First-principles data

| Compound | Symmetry | System | Theory | Remark | Electron work function [eV] |
|---|---|---|---|---|---|
| ordered W₁.₅Mo₀.₅Cr | #123 | (110) face, thickness t = 8.6 Å | DFT-r2SCAN | - | 4.82 |
| NbCrTe₅ | #11 | (010) face, thickness t = 9.3 Å | DFT-r2SCAN | - | 4.98 |
| VPtS₂Se₂ | #12 | 2D sheet, 1-layer-thick film | DFT (LDA) | doubtful | 5.62 |
| Ba₂Zn₂SiSn | #187 | (11-20) face, thickness t = 6.7 Å | DFT-r2SCAN | - | 3.29 |